Simulation summary

When CdSnBr₆ in R3̄, #148 is calculated with mBEEF, the absorption edge at α = 10 μm⁻¹ is 2.320 eV, the reflectance at 589 nm is 18.80 %, the refractive index n (λ = 589 nm) is 2.496, the absorption index k at 589 nm is 0.271, the refractive index n (λ = 193 nm) is 2.094 and the absorption index k at 193 nm is 0.856.
When NaLiGeTeO₆ in R3, #146 (on the lattice of NaLiTiTeO6) is calculated with PBEsol, the absorption edge at α = 10 μm⁻¹ is 3.661 eV, the reflectance at 589 nm is 11.35 %, the refractive index n (λ = 589 nm) is 2.016, the absorption index k at 589 nm is 0.000, the refractive index n (λ = 193 nm) is 2.230 and the absorption index k at 193 nm is 0.327.
When ZnPtO₃ in Cmmm, #65 is calculated with r2SCAN-L, the absorption edge at α = 10 μm⁻¹ is 2.266 eV, the reflectance at 589 nm is 28.69 %, the refractive index n (λ = 589 nm) is 3.272, the absorption index k at 589 nm is 0.326, the refractive index n (λ = 193 nm) is 1.734 and the absorption index k at 193 nm is 1.652.
We ran B3PW91 on In₂GaAlN₄ in Amm2, #38 (+1% uniaxial strain along [100], other dimensions held) and found that its absorption edge at α = 10 μm⁻¹ is 3.193 eV, its reflectance at 589 nm is 18.71 %, its refractive index n (λ = 589 nm) is 2.524, its absorption index k at 589 nm is 0.015, its refractive index n (λ = 193 nm) is 2.630 and its absorption index k at 193 nm is 0.767.
When Cd₃MnS₃Se in Amm2, #38 is calculated with r2SCANh, the absorption edge at α = 10 μm⁻¹ is 3.415 eV, the reflectance at 589 nm is 20.52 %, the refractive index n (λ = 589 nm) is 2.654, the absorption index k at 589 nm is 0.075, the refractive index n (λ = 193 nm) is 2.547 and the absorption index k at 193 nm is 1.253.
We ran TPSSh on Rb₂CdGeSe₄ in I4̄, #82 and found that its absorption edge at α = 10 μm⁻¹ is 3.059 eV, its reflectance at 589 nm is 17.55 %, its refractive index n (λ = 589 nm) is 2.442, its absorption index k at 589 nm is 0.000, its refractive index n (λ = 193 nm) is 1.895 and its absorption index k at 193 nm is 1.522.
We ran M06-HF on HfSi₃C₄ in P4̄3m, #215 (Imm2 order with 50% unlike pairs) and found that its absorption edge at α = 10 μm⁻¹ is 8.283 eV, its reflectance at 589 nm is 15.61 %, its refractive index n (λ = 589 nm) is 2.306, its absorption index k at 589 nm is 0.000, its refractive index n (λ = 193 nm) is 2.671 and its absorption index k at 193 nm is 0.000.
When perovskite yttrium orthoscandate (+1.5% uniaxial strain along [100]) is calculated with r2SCAN, the absorption edge at α = 10 μm⁻¹ is 5.379 eV, the reflectance at 589 nm is 12.94 %, the refractive index n (λ = 589 nm) is 2.124, the absorption index k at 589 nm is 0.000, the refractive index n (λ = 193 nm) is 2.824 and the absorption index k at 193 nm is 0.982.
When AgAlS₂ (silver thioaluminate) in Amm2, #38 (on the lattice of AgAlSe2) is calculated with PBEsol, the absorption edge at α = 10 μm⁻¹ is 2.677 eV.
When InNbO4 in P2/c (+1% uniaxial strain along [010]) is calculated with evGW@r2SCAN, the absorption edge at α = 10 μm⁻¹ is 5.796 eV, the reflectance at 589 nm is 12.52 %, the refractive index n (λ = 589 nm) is 2.095, the absorption index k at 589 nm is 0.000, the refractive index n (λ = 193 nm) is 3.210 and the absorption index k at 193 nm is 0.802.
We ran PBEsol on In₂Te₃ (indium sesquitelluride) in I4₁md, #109 and found that its absorption edge at α = 10 μm⁻¹ is 2.095 eV, its reflectance at 589 nm is 32.03 %, its refractive index n (λ = 589 nm) is 3.538, its absorption index k at 589 nm is 0.477, its refractive index n (λ = 193 nm) is 1.198 and its absorption index k at 193 nm is 2.035.
We ran r2SCAN on chalcopyrite silver selenogallate (+3.38% shear strain between [001] and [110]) and found that its absorption edge at α = 10 μm⁻¹ is 2.250 eV, its reflectance at 589 nm is 27.57 %, its refractive index n (λ = 589 nm) is 3.167, its refractive index n (λ = 193 nm) is 2.199 and its absorption index k at 193 nm is 1.865. As measured, unstrained AgGaSe2 (chalcopyrite, I-42d) has a refractive index of 2.57.
We ran DD-r2SCANH on RbAs₄N₃O₆ in P6/mmm, #191 (on the lattice of KAs4N3O6) and found that its absorption edge at α = 10 μm⁻¹ is 6.126 eV, its reflectance at 589 nm is 8.780 %, its refractive index n (λ = 589 nm) is 1.842, its absorption index k at 589 nm is 0.000, its refractive index n (λ = 193 nm) is 2.436 and its absorption index k at 193 nm is 0.619.
We ran r2SCANh+SOC on cubic perovskite lead(II) zirconate and found that its absorption edge at α = 10 μm⁻¹ is 3.839 eV, its reflectance at 589 nm is 19.23 %, its refractive index n (λ = 589 nm) is 2.562, its absorption index k at 589 nm is 0.000, its refractive index n (λ = 193 nm) is 2.596 and its absorption index k at 193 nm is 1.634. Measurements on PbZrO3 (Pbam) find a refractive index of 2.16 (at 589 nm, least principal value).
When SrCaSn₂O₆ in P4/mmm, #123 is calculated with evGW0@r2SCAN, the absorption edge at α = 10 μm⁻¹ is 5.881 eV, the reflectance at 589 nm is 8.823 %, the refractive index n (λ = 589 nm) is 1.845, the absorption index k at 589 nm is 0.000, the refractive index n (λ = 193 nm) is 2.120 and the absorption index k at 193 nm is 0.186.
We ran r2SCAN on Zn₂Cd₂SeTe₃ in Amm2, #38 and found that its absorption edge at α = 10 μm⁻¹ is 2.590 eV, its reflectance at 589 nm is 26.06 %, its refractive index n (λ = 589 nm) is 3.075, its absorption index k at 589 nm is 0.173, its refractive index n (λ = 193 nm) is 1.842 and its absorption index k at 193 nm is 2.217.
When Ni2In-type strontium difluoride in P6₃/mmc, #194 (at 6 GPa) is calculated with r2SCAN, the absorption edge at α = 10 μm⁻¹ is 8.470 eV, the reflectance at 589 nm is 5.051 %, the refractive index n (λ = 589 nm) is 1.580, the absorption index k at 589 nm is 0.000, the refractive index n (λ = 193 nm) is 1.702 and the absorption index k at 193 nm is 0.000. Measurements on SrF2 (C1, Fm-3m) at ambient pressure find a refractive index of 1.442 (at 589 nm).
When SrSnO3 in Imma (+2% biaxial strain in the (100) plane) is calculated with r2SCAN, the absorption edge at α = 10 μm⁻¹ is 3.678 eV, the reflectance at 589 nm is 12.18 %, the refractive index n (λ = 589 nm) is 2.072, the absorption index k at 589 nm is 0.000, the refractive index n (λ = 193 nm) is 2.318 and the absorption index k at 193 nm is 0.424.
When PbGe₃Te₄ in Pm, #6 is calculated with HSE06 (remark: doubtful: the cells may differ in a second way, such as a distortion that only some of them made, so their differences needn't come from the stated change), the absorption edge at α = 10 μm⁻¹ is 1.353 eV, the reflectance at 589 nm is 53.93 %, the refractive index n (λ = 589 nm) is 5.127, the absorption index k at 589 nm is 2.641, the refractive index n (λ = 193 nm) is 1.169 and the absorption index k at 193 nm is 2.207.
We ran r2SCAN+D3(BJ) on C₅H₃IN₂O₂ in P1, #1 (at 4 GPa) and found that its absorption edge at α = 10 μm⁻¹ is 1.615 eV, its reflectance at 589 nm is 20.83 %, its refractive index n (λ = 589 nm) is 2.552, its absorption index k at 589 nm is 0.526, its refractive index n (λ = 193 nm) is 1.805 and its absorption index k at 193 nm is 0.759.
When InS (indium(II) sulfide) in P4₁2₁2, #92 is calculated with HSE06, the absorption edge at α = 10 μm⁻¹ is 3.008 eV, the reflectance at 589 nm is 17.70 %, the refractive index n (λ = 589 nm) is 2.452, the absorption index k at 589 nm is 0.000, the refractive index n (λ = 193 nm) is 1.916 and the absorption index k at 193 nm is 1.538.
When PbLaAgSe₃ in P2₁/m, #11 is calculated with PBEsol, the absorption edge at α = 10 μm⁻¹ is 2.035 eV, the reflectance at 589 nm is 40.86 %, the refractive index n (λ = 589 nm) is 4.462, the absorption index k at 589 nm is 0.587, the refractive index n (λ = 193 nm) is 1.424 and the absorption index k at 193 nm is 1.864.
We ran HSE06 on CsRbK₂Sr₄Bi₄ in I4mm, #107 (-1.6% biaxial strain in the (001) plane) and found that its absorption edge at α = 10 μm⁻¹ is 2.141 eV, its reflectance at 589 nm is 28.56 %, its refractive index n (λ = 589 nm) is 3.231, its absorption index k at 589 nm is 0.438, its refractive index n (λ = 193 nm) is 1.099 and its absorption index k at 193 nm is 1.069.
When AgCuMgSiSe₄ in I4̄, #82 is calculated with SCAN0, the absorption edge at α = 10 μm⁻¹ is 3.723 eV, the reflectance at 589 nm is 18.29 %, the refractive index n (λ = 589 nm) is 2.494, the absorption index k at 589 nm is 0.000, the refractive index n (λ = 193 nm) is 2.562 and the absorption index k at 193 nm is 1.401.